| crystal | space group | case | method | remark | result |
|---|---|---|---|---|---|
| ScSi | Cmcm | (131) surface, outer planes as cut: Sc/Si/Si/Sc at depths of 0.0/0.3/0.4/0.7 Å, axes: 4.0 × 9.9 × 3.7 Å | optB88-vdW//rev-vdW-DF2 | not checked against measurements | WF 3.8 eV |
| α-quartz SiO2(0001) with 9.7 geminal silanols per nm², after adsorbing 2.8 HF per nm² | - | 1.44 nm² cell | rev-vdW-DF2//r2SCAN+rVV10 | - | E_vac(modified) − E_vac(unmodified), each relative to the potential deep in the slab -0.05 eV |
| Ta at the Cu/β-Si3N4 coincidence phase boundary, (111) plane of Cu against (0001) plane of β-Si3N4 | - | area per solute 0.50 nm², supercell with 9:1 surface cells, rotation angle 0°, in-plane strains in Si3N4 of -0.3% and -0.3% | GGA-PBEsol | not checked against measurements; an idealized interface, with no sites tried inside the Si3N4 | ΔE_seg for the most stable segregation site, bulk Cu substitutional reference (negative = attractive) -0.48 eV |
| splitting of CCHCHCHCCC* into CCHCHCHC* + C2* on the mixed aluminum/nickel-terminated NiAl(110) surface | - | - | harmonic transition-state theory on r2SCAN+rVV10//rev-vdW-DF2 | the same calculation in rev-vdW-DF2 missed its lab check on barriers | log10(k_f/s⁻¹) at 200 °C 3.4; log10(k_f/s⁻¹) at 300 °C 5.1; log10(k_f/s⁻¹) at 400 °C 6.3; 300 °C reverse rate constant per site at unit coverages, log10(k/s⁻¹) 2.4 |